First-principles data

We ran r2SCAN on Ga1 Zr2 in I4/mcm and found that its compression modulus is 112 GPa.
When Rb3 S2 Se1 in P-62m is calculated with r2SCAN+rVV10, the compression modulus is 18 GPa.
When Cu1 In2 Li1 Te4 in I-4 is calculated with r2SCAN+rVV10, the compression modulus is 38 GPa.
We ran r2SCAN on C1 Ti3 in P63/mmc and found that its compression modulus is 128 GPa.